Crystal & Space group & Case & Method & Average DOS within approximately ±0.2 eV of the Fermi level [states/eV per atom] \\
\hline
Ag$_{3}$ZrY$_{2}$ & P-3m1, trigonal & on the lattice of Y2ZrRh3 & hybrid DFT (HSE06) & 0.760 \\
Al$_{2}$Co$_{3}$Mo$_{3}$ & R32, rhombohedral & at 8 GPa & r2SCAN+rVV10 & 0.810 \\